DFT results

Task: estimate the transition-state theory on HSE06-D3(BJ)//r2SCAN+rVV10 (no better than guessing on published processes) result for the initial uptake of methylsilane with no inhibitor on bare Si(100), with buckled dimers (p(2×2)) versus dried amorphous SiO2, with strained, exposed Si and 1.4 free OH per nm² (precursor partial pressure 10 Pa) (remark: r2SCAN+rVV10 missed its lab check on sticking probabilities; first steps on ideal surfaces, not a film's selectivity; one patch of a glass that a learned potential made; the slab has a lower form; this approach missed its lab check on selectivity; uptake on bare Si may be too low).
Answer: log10 of the uptake rate on bare Si over that on dried SiO2 (400 °C) 3.2